Q: What does transition-state theory on optB88-vdW//r²SCAN+rVV10 give for the reaction O-H* + SiHCl3 → O-SiHCl2* + HCl on methylated amorphous SiO₂ with 2.8 Si-CH₃/nm² and 1.4 OH/nm² (model of SiOCH) (1.45 nm² cell, gas at 10 Pa) (remark: not checked against measurements; one patch of a glass that a learned potential made; the slab may have a lower form)?
A: The E_a for desorption of the gaseous product (Arrhenius, 250 °C) is 0.21 eV and the base-10 logarithm of the product desorption rate constant in s⁻¹ at 250 °C is 12.0.

Task: estimate the transition-state theory on rev-vdW-DF2//r²SCAN+rVV10 result for the reaction C3H7Cl2Si* + H2O → C3H8Cl2OSi + H* at a full inhibitor layer of trichloro(propyl)silane (bound by Si(nPr)Cl3 + H* → SiC3H7Cl2* + HCl; 2.6 per nm²) on a-Si₃N₄ with an areal density of 4.3 per nm² for NH₂ and 4.3 per nm² for NH (1.16 nm² cell, gas at 10 Pa) (remark: r2SCAN+rVV10 missed its lab check on layers' densities and losses; its edge-sharing tetrahedra may be unusually reactive; one patch of a glass that a learned potential made; the slab has a lower form).
Answer: E_a for desorption of the gaseous product (Arrhenius, 250 °C) 0.62 eV and base-10 logarithm of the product desorption rate constant in s⁻¹ at 250 °C 12.0

Task: estimate the transition-state theory on HSE06-D3(BJ)//r²SCAN+rVV10 result for the reaction [C4H10O3P]* + Ru(tmm)(CO)3 → [C4H10O3P]Ru(tmm)(CO)2* + CO (Ru(tmm)(CO)3 = tricarbonyl(trimethylenemethane)ruthenium) at a full inhibitor layer of butylphosphonic acid (bound by BuPO3H2 + OH* → PC4H10O3* + H2O; 3.3 per nm²), less one molecule per cell, on a-HfO₂ (6.7 OH/nm²) (1.19 nm² cell, gas at 10 Pa) (remark: not checked against measurements; one patch of a glass that a learned potential made; the separated products may be too high; with estimated vibrations).
Answer: E_a for desorption of the gaseous product (Arrhenius, 250 °C) 0.11 eV and base-10 logarithm of the product desorption rate constant in s⁻¹ at 250 °C 12.9

Q: What does transition-state theory on ωB97M-V//r²SCAN+rVV10 give for the reaction [C4H12NSi]* + Mo(MeCp)(CO)2(NO) → [C4H12NSi]Mo(MeCp)(CO)(NO)* + CO (Mo(MeCp)(CO)2(NO) = dicarbonyl(methylcyclopentadienyl)(nitrosyl)molybdenum) at a full inhibitor layer of bis(dimethylamino)dimethylsilane (bound by SiMe2(NMe2)2 + H* → SiC4H12N* + C2H7N; 1.8 per nm²) on a-Al₂O₃ (7.2 OH/nm²) (1.11 nm² cell, gas at 10 Pa) (remark: not checked against measurements; one patch of a glass that a learned potential made; the slab has a lower form; with estimated vibrations)?
A: The E_a for desorption of the gaseous product (Arrhenius, 250 °C) is 0.10 eV and the base-10 logarithm of the product desorption rate constant in s⁻¹ at 250 °C is 12.8.